DFT results

gaseous SiCl3(iPr-amd), name: trichloro(N,N'-diisopropylacetamidinato)silane by ωB97M-V//ωB97X-D3(BJ) => N 2p share of the orbital emptied by vertical ionization 80 %, C 2p share of the orbital emptied by vertical ionization 10 %, root-mean-square radius of the orbital emptied by vertical ionization 1.9 Å
gaseous MoF5(hmds), name: (bis(trimethylsilyl)amido)pentafluoromolybdenum by ωB97M-V//ωB97X-D3(BJ) => N 2p share of the orbital emptied by vertical ionization 41 %, C 2p share of the orbital emptied by vertical ionization 28 %, F 2p share of the orbital emptied by vertical ionization 11 %, Mo 4d share of the orbital emptied by vertical ionization 10 %, root-mean-square radius of the orbital emptied by vertical ionization 2.3 Å